DFT results

DFT (PBEsol) predicts that W2TeO9 (No. 123) ((001)-plane biaxial strain: -1%) (remark: doubtful: the gap is so narrow that the bands may be crossed or inverted) has a computed E_gap of 0.1 eV. PBE+U gives KAgVO3 (Cmcm) a net spin moment of 0.2 μB per atom. DFT (PBEsol) gives cesium sodium chloride (CsNaCl2) (No. 63) a me* of 0.40 m_0. PET-OMAD-S (machine-learned potential) predicts that indium gallium nitride (InGa2N3) (No. 36) has a volume of 13 A^3/atom.